DFT (PBE) run on cubic indium germanate, neutral Ge monovacancy, 44-atom cell, μ_i = μ_i(pure element) finished: formation enthalpy = 10.78 eV
r2SCAN meta-GGA run on B19 MgCd, (110)-oriented surface, 6.9 Å thick layer finished: WF = 3.94 eV